Computed values

[SevenNet-0 (machine-learned potential)] beta-TaNO in P2₁/c, No. 14: energy of formation = -1.97 eV per atom
[PBE] GaAlAsBi in R3m, No. 160, (11-20)-oriented surface, 4.3 Å thin film: surface energy = 0.30 J/m²
[PBE] Ca₃Cu₂O₄Cl₂ in I4/mmm, No. 139, (101)-oriented surface, 3.8 Å thin film: work function = 5.27 eV
[revTPSS] InGa5As5Sb in P3m1: computed gap between filled and empty levels = 0.000 eV
[PBEsol] A15 V₃Si, Zn incorporated on the Si sublattice, Zn doping level: 25%: lattice constant a = 4.679 Å, mean distance from the doped site to its 12 nearest neighbours = 2.666 Å, change in volume per atom = 1.039 %
[LDA] ThNi₂ in Fd-3m, No. 227: density of states within about 0.4 eV of the Fermi level = 1.026 states/eV per atom
[PBE] CoAl in P4/mmm, No. 123, Fe incorporated on the Al sublattice, -0.5% biaxial strain in the (001) plane, 1/16 doping (remark: doubtful): net spin moment of the cell = 6.265 μB
[LDA] Sn₂Si₃C₄Ge in Cm, No. 8, B incorporated on the C sublattice (site 4 of 4), 1 of 12 replaced: density of states within about 0.4 eV of the Fermi level = 0.082 states/eV per atom
[PBE] HfS2 in I-42d, Al substituting for Hf, 10% Al: net spin moment of the cell = 1 μB, largest spin moment on one atom = 0.096 μB
[PBEsol+D3(BJ)] SnSiO4 in P-421m, (100) surface, 6.7 Å film: computed smallest direct gap = 1.937 eV
[PBEsol] B2 FeRh in Pm-3m: net moment = 2.10 μB per atom [observed: saturation moment per atom = 1.85 μB (CsCl-type, polycrystal, 52.0 at.% Rh; high-temperature ferromagnetic phase, extrapolated to 0 K, magnetization)]
[GFN1-xTB (tight binding)] HfSi₂N₄ in I-42d, No. 122 (remark: doubtful: it relaxed to a cell whose proportions differ from the given one's by over 8%): volume = 11.6 Å³ per atom
[r2SCAN] PdPb₂ in I4/mcm, No. 140, Ag incorporated on the Pd sublattice, 1 of 8 replaced: density of states within about 0.4 eV of the Fermi level = 0.443 states/eV per atom
[r2SCAN] Pt₂Pd₂GeSi in Pmmm, No. 47, neutral Pt vacancy, supercell size: 24 atoms: mean outward shift of the defect site's first shell of neighbours = -0.029 Å, largest shift of a host atom = 0.099 Å
[PBE] Ga₂Al₂SiO₈ in C2/m, No. 12: mean distance from Ga to its 4 nearest neighbours = 1.855 Å
[HSE06@PBE] orthorhombic TlF in Pbcm, No. 57: computed band gap = 3.76 eV